DFT results

r²SCAN run on O vacancy near the interface of nitrided SiO2 on 4H-SiC(11-20), interface 1, depth 2.6 Å into a-SiO2, 2 silicon neighbors (remark: one site in one model; shallow levels aren't counted) finished: energetically favored charge state across the whole 4H-SiC bandgap = 0.00 e